Calculations on CF2 on the 2×1 reconstructed Ge(100) surface terminated by one H per dimer atom (associative (non-dissociative) adsorption at 0.78 nm⁻²) with r²SCAN+rVV10 (remark: at best metastable, as a reacted form is lower in r2SCAN+rVV10) yield a shortest bond from adsorbate C to surface H of 1.23 Å and a largest change in C-F bond length on adsorption of 0.037 Å.